Formula; Space group; Case; Theory; Remark; Result
Cu2GeSSe2; Imm2, orthorhombic; (010) face, 11.5 Å thin film; r2SCAN; -; density of states within about 0.2 eV of the Fermi energy 0.158 states/eV per atom
Al2In3N8Sc3; P3m1, trigonal; Al_i^{0}, pure-element reservoirs, 32-atom supercell; MACE-MPA-0+D3(BJ) (machine-learned potential); -; formation energy E_f 2.50 eV
Mg2Pd; I4/mcm, tetragonal; (101) face, 4.2 Å thin film; r2SCAN; -; surface energy per unit area 1.03 J m-2
HfZr3NbN5; Imm2; (010) surface, 6.8 Å film; r2SCAN; -; density of states within about 0.2 eV of the Fermi energy 0.341 states/eV per atom
BrCl5Cs2KMo; I4mm, tetragonal; -; DD-r²SCANH; -; magnetic moment 0.30 μ_B/atom
Al3Mo5; I4/mcm, tetragonal; (001) face, 11.1 Å thin film; optB88-vdW; doubtful: it includes the strain energy of another functional's geometry; surface energy per unit area 2.43 J m-2
GaIr6Ru; P4/mmm, tetragonal; Zn_Ga, 1 in every 4 substituted; HSE06; -; density of states within about 0.4 eV of the Fermi energy 0.473 states/eV per atom
SbTeCl; -; neutral Sb vacancy in a sheet, 36-atom cell; HSE06+D3(BJ); doubtful; ionization energy 5.66 eV
AuSi2Y2; P4/mbm, tetragonal; -; v2-sregTM; -; density of states within about 0.2 eV of the Fermi energy 0.542 states/eV per atom
S4VZr; Pc, monoclinic; -; HSE06; -; maximum site-projected spin moment 1.332 μ_B
ScSiSe3; R-3; sheet, 1 layer; HSE12; -; ionization energy 6.98 eV
AuIn2Ni2; P3m1, trigonal; Pd_Au (6-fold site), 1 in every 6 substituted; r²SCAN+SOC; -; substitution energy 0.05 eV
Al4GaPt; I4_1/amd, tetragonal; -; PBEsol; -; formation energy from the elements -0.48 eV per atom
zinc-blende GaN; F-43m, cubic; Au_Ga, 1 in every 16 substituted; r2SCAN; -; "cell parameter a 4.529 angstrom; average distance from the impurity site to the 4 nearest atoms 2.179 angstrom; per-atom volume change ΔV/V0 2.079 %"
Ir2Si2Y; P4/nmm, tetragonal; Va_Si^{0} (5-fold site), pure-element reservoirs, 30-atom supercell; PBEsol; -; formation energy E_f 4.05 eV
α-Pt2Si; -; Mg_Si, 1 in every 8 substituted; mBEEF; doubtful: it includes the strain energy of another functional's geometry; substitution energy 0.55 eV
Co3Nb2Ru; P6_3/mmc, hexagonal; (10-10) face, 8.2 Å thin film; HSE12; -; calculated band gap 0.00 eV
15R-CSi; -; Ge_Si (site 5 of 5), 1 in every 35 substituted; r²SCAN+D3(BJ)-ATM; doubtful: the cell isn't fully relaxed; substitution energy 1.39 eV
Nb2Si6W; C222, orthorhombic; -; rev-vdW-DF2; -; density of states within about 0.4 eV of the Fermi energy 0.298 states/eV per atom
Co5RuTa2; Cmmm, orthorhombic; Pd_Ru, 1 in every 4 substituted; r²SCAN+rVV10; -; density of states within about 0.4 eV of the Fermi energy 0.872 states/eV per atom
Mo2BC; Cmcm; Si substituting for C, 1 in 8; r²SCAN+rVV10; -; density of states within about 0.4 eV of the Fermi energy 0.369 states/eV per atom
As3Cd4Na; R-3m, rhombohedral; (11-20) face, 11.1 Å thin film; PBEsol; -; density of states within about 0.2 eV of the Fermi energy 0.092 states/eV per atom
L12 Cu3Pt; -; Sc_Pt, 1 in every 8 substituted; PBEsol; -; substitution energy -0.15 eV
Al6AsP4Sb; Pm, monoclinic; -; HLE17; -; "calculated largest spacing between adjacent energy levels near the Fermi level 1.678 eV; calculated ε(lowest unoccupied) − ε(highest occupied) 1.678 eV"